formula; system; functional; remark; result
amorphous indium gallium oxide with an atomic In:Ga ratio of 3:1; "O atom (bonded to 4 In; 3.75 Å from the defect) at an O vacancy (charge +2; the missing O was bonded to 3 In; nearest metals In at 2.2 Å, In at 2.3 Å, In at 2.4 Å, Ga at 3.6 Å and Ga at 3.8 Å)"; LAK on r²SCAN geometries; "such values missed their lab check; a learned potential made the glass; includes a lasting rearrangement of the glass"; electric quadrupole coupling constant C_Q of the O-17 nucleus 2.49 MHz
clean α-Al2O3(0001); ligand transfer O* + COF2 → O-COF* + F*, which hands F to a top Al atom (originally bonded to 3 O), 1.37 nm^2 surface supercell; ωB97M-V//r²SCAN+rVV10; "not checked against measurements; a barrierless path may exist; a higher saddle may lie on the way; the saddle covers only a later part of the step"; "E(TS) − E(adsorbed state) 0.33 eV; relative energy of the transition state, with the separated reactants as zero -0.96 eV"
an intermediate of the gas-phase ligand exchange NiCl2 + Al(C2H5)3 → Ni(C2H5)Cl + Al(C2H5)2Cl; triplet, with both the old and the new bonds; PW6B95-D3(BJ)//ωB97X-D3(BJ); not checked against measurements; ΔH(298 K) relative to separated reactants -163.6 kJ/mol
gas-phase formation of ScBr2Cl and TiBrCl3 from ScBr3 and TiCl4 via ligand exchange; -; ωB97X-D3(BJ); -; "reaction entropy ΔSr (298 K, 1 bar) 21.4 J/(mol K); ΔZPE of reaction -0.2 kJ/mol"
adsorbate-free β-Si3N4(0001); C atom (bonded to 2 H and C, and to Si of the surface) of intact adsorbed GaEt3, adsorbed at a surface density of 0.67 × 10¹⁴ per cm²; PBEsol ΔSCF on r²SCAN+rVV10 geometries; "not checked against measurements; the surface is metastable, as it has a lower form; partly dissociated, with a bond stretched by over 18%; at best metastable, as a reacted form is lower"; core-level binding-energy shift of C 1s with respect to C bonded to 2 H, C and Ga in GaEt3 vapor 0.55 eV
hydroxylated monoclinic HfO2(-111), with 2.3 terminal OH and 2.3 bridging OH per nm²; band of the C-F stretch of CF bonded to C and two F (one mode per cell) at the reacting site after the step OH* + CF3COOH → O2CCF3* + H2O, 1.3 nm² cell; r²SCAN+rVV10; "such values missed their lab check in r2SCAN+rVV10; the product may have lower forms"; "ν̃_harm 1199 1/cm; harmonic frequency with H replaced by D 1199 1/cm"
clean AlSb(110) surface; "reaction GaCl3(g) → GaCl2* + Cl* (dissociative adsorption; GaCl2 goes to the Sb atom and Cl to the Al atom) at two bonded surface atoms (bare Al and bare Sb), periodic surface cell, 1.61 nm²"; ωB97M-V//r²SCAN+rVV10; "r2SCAN+rVV10 missed its lab check on barriers; the saddle may be that of another motion"; "barrier height referenced to the adsorbed state 0.53 eV; ΔE‡ measured from the infinitely separated reactants -2.03 eV"
borophosphosilicate glass with three B and two P to 14 Si (modelled as Si28B6P4O75); reaction Si-O + CH3OH → Si-OCH3 + H-O of one molecule with one Si-O bond, at one 1.63 Å bond picked for a low transition state, with the attacked Si bonded to 4 O, and the leaving O to 1 P and 1 Si at an angle of 151° to the bond, with the molecule beside it, before it reacts; r²SCAN+rVV10; the glass is a bond-switching model; "attacked-Si Bader charge 3.27 e; leaving O Bader charge -1.60 e; partial charge (Bader) on the molecule's O -1.20 e; Bader effective charge of the H atom that undergoes transfer 0.65 e"
AsGa; Pt_Ga center, charge +1, spin 1, about Cs symmetry, nucleus: Pt with 4 As at 2.42 to 2.44 Å, part of the defect and with the most spin; PBEsol on HSE06 geometries; "the ground state is unsure; sensitive to the k-mesh"; integrated spin magnetization in the atom's Voronoi volume 0.501 electrons
pristine Pt(111); ordered monolayer of the thiol C11H25NS (R-SH → RS* + ½ H2, R = 11-aminoundecyl); BEEF-vdW on rev-vdW-DF2 geometries; this kind of calculation missed its lab check; coverage Γ of lowest E per molecule (tested at 3.75, 4.28 and 5) 3.75 molecules/nm²
the reaction Si2H6* → 2 SiH3* on Ni/Si-terminated NiSi(111) precovered with 1.9 Me-amd per nm²; 1.54 nm² cell, Me-amd: N,N'-dimethylacetamidinate; r²SCAN+rVV10//rev-vdW-DF2; "the same calculation in rev-vdW-DF2 missed its lab check on clean surfaces' barriers; the layer rearranges into a higher form than its reference, and a lower one may exist; the search may have missed a lower arrangement of the layer; the barrier may be far too high, as the top wasn't joined to the reactant; getting through the layer probably has a higher barrier; no saddle, as the path falls straight to the products"; peak energy of the proposed pathway relative to the adsorbed products at infinite separation 1.20 eV
α-cristobalite SiO2(101) with a single-silanol density of 4.9 nm⁻²; "band of the Ru-O stretch of OH bonded to Ru (mixed with the skeletal bend at C bonded to O and Ru; skeletal bend at Ru bonded to two C and three O; one mode per cell) at the reacting site after the step O-Ru(C5H5)(CO)2* + H2O → O-Ru(OH)(CO)2* + CpH (earlier: RuCpEt(CO)2 binds at O-H and loses Et as C2H6), supercell cross-section 1.6 nm²"; r²SCAN+rVV10; the product may have lower forms; "average length of the stretching bonds 2.040 Å; axial component of the bond's Cartesian interatomic force constant 10.4 eV/Å²"
H transfer to the surface (Si3H8* → SiH3SiHSiH3* + H*) on the Si-terminated Mo3Si(110) slab with a preadsorbed Br layer of 7.4 atoms nm⁻²; cell cross-section 1.35 nm^2; r²SCAN+rVV10//rev-vdW-DF2; "the same calculation in rev-vdW-DF2 missed its lab check on clean surfaces' barriers; the saddle has no imaginary mode on a rigid slab; it binds differently on the clean surface"; ETS(covered) − ETS(clean), both relative to the gas phase 2.53 eV
polar orthorhombic (Pca21) HfO2 with Sc on 12.5% of the cation sites and compensating vacancies on 3.12% of the O sites; coherent with the (111) plane of the polar phase at 0% biaxial strain, in its own most stable orientation, one SQS supercell (Hf28Sc4O62); HSE06 on r²SCAN+rVV10 geometries; not checked against measurements; ΔE relative to the polar Pca2_1 film 0.0 meV per formula unit
dangling bond on a Ge atom back-bonded to three O atoms near the interface between nitrided GeO2 and Ge(001); 5.1 Å into the amorphous GeO2 from interface 1, total charge 0, reaction: Ge• + HF → Ge-F + H; hybrid DFT (HSE06); "one path at one site in one model; an end point may not be fully relaxed; not checked against measurements"; ΔE of reaction, isolated reactants to isolated products 0.68 eV
missing W atom near the interface between an amorphous Al2O3 overlayer and monolayer WSe2; depth 3.2 Å in the WSe2 monolayer from interface 2, 6 Se neighbours; HSE06+D3(BJ); "one site in one model; a metastable level; includes a wider rearrangement of the stack; the carrier is trapped on other atoms nearby; not converged with the cell's size; a broken-symmetry spin state; this method missed its lab check"; "ε(-2/-3) − E_VBM (monolayer WSe2) 0.99 eV; ε(-2/-3) below the CBM of monolayer WSe2 0.76 eV; -2/-3 CTL referenced to the VBM of amorphous Al2O3 3.17 eV; trap depth below the conduction band of amorphous Al2O3, -2/-3 transition 2.26 eV"
Mn substituting for Ni at the coincidence interface of NiAl(110) with bcc Ta(110); one solute atom per 0.70 nm², matched at 2:3 surface cells, rotated by 0°, Ta strained by 0.1% and 0.1%; RPBE; "the same calculation in r2SCAN missed its lab check; an idealized interface, with no sites tried inside the Ta; the conductor would break within itself first"; Rice-Wang embrittlement energy per solute atom, signed negative for embrittlers and positive for cohesion enhancers, solute ending up on the Ta fracture surface 0.72 eV
gas-phase formation of MoO2ClI and SiCl3I from MoO2I2 and SiCl4 via ligand exchange; -; ωB97M-V//ωB97X-D3(BJ); -; "Eckart κ(T) for the highest transition state at T = 100 °C 1; Eckart κ(T) for the highest transition state at T = 200 °C 1; Eckart κ(T) for the highest transition state at T = 300 °C 1; Eckart κ(T) for the highest transition state at T = 400 °C 1"
amorphous indium gallium zinc oxide with an atomic ratio of In:Ga:Zn = 2:1:1; "O atom (bonded to 2 In and 2 Ga; to 2 In and 1 Ga without the defect; 2.93 Å from the defect) at an O vacancy with one H 2.9 Å away (charge -1; as H on metal; the missing O was bonded to 2 In, 1 Ga and 1 Zn; the metals nearest to the vacant site are Ga at 1.6 Å, In at 1.9 Å, Zn at 2.3 Å, In at 2.3 Å and Zn at 3.0 Å)"; LAK on r²SCAN geometries; "such values missed their lab check; a learned potential made the glass; it may ionize in a larger cell; metals trap two of the electrons, and in HSE06 such forms are almost never as stable as charge +1"; electric quadrupole coupling constant C_Q of the O-17 nucleus -2.12 MHz
amorphous Ga-Zn oxide (Ga:Zn = 1:1); "12 O atoms (those within 4 Å of the defect) at an O vacancy (charge +2; the missing O was bonded to 2 Ga and 1 Zn; nearest metals Ga at 3.0 Å, Zn at 3.0 Å, Ga at 3.0 Å, Ga at 3.0 Å and Ga at 3.7 Å)"; DFT (r2SCAN); "not checked against measurements; a learned potential made the glass; includes a lasting rearrangement of the glass; without the cell's charged background, about 0.2 eV higher per unit of positive charge"; mean O 1s binding energy shift in the initial-state approximation, relative to the same atoms without the defect 0.24 eV
the reaction Cu(vtms)* → Cu* + vtms* on Al/Cu-terminated θ-CuAl2(101); vtms: vinyltrimethylsilane, SiC5H12; harmonic transition-state theory on rev-vdW-DF2; "this method missed its lab check on barriers; the saddle has no imaginary mode on a rigid slab"; "log10 kf(200 °C) in s⁻¹ 8.3; log10 kf(300 °C) in s⁻¹ 8.9; log10 kf(400 °C) in s⁻¹ 9.4; 300 °C reverse rate constant per site at unit coverages, log10(k/s⁻¹) 8.4"
tungsten at the coincidence interface of copper (111) with silicon-terminated 3C-SiC(111); 1 solute per 0.72 nm², 13:9 surface unit cell match, twist angle 13.9°, SiC strain -1.4% and -1.4%; DFT-PBEsol; "not checked against measurements; an idealized interface, with no sites tried inside the SiC"; energy change on moving the solute from a substitutional site in bulk Cu to the most stable segregation site -1.13 eV
GaN; Hg_Ga center, charge -1, atom: Ga with 4 N at 1.89 to 1.96 Å, 3.2 Å from the defect; HSE06 ΔSCF on r²SCAN geometries; such values missed their lab check, which had only other elements; EB(Ga 2p) − EB(Ga 2p, perfect crystal) -0.52 eV
(11-20)-oriented AlN surface, otherwise free of adsorbates; reaction C2H5* + H* → C2H6(g) (recombinative desorption) at two bonded surface atoms (Al-C2H5 and N-H), slab area 1.07 nm² per cell; r²SCAN+rVV10; its k-points omit Γ, so the gap may be too wide; post-reaction slab LUMO (vs. vacuum, any volatile product removed) -2.03 eV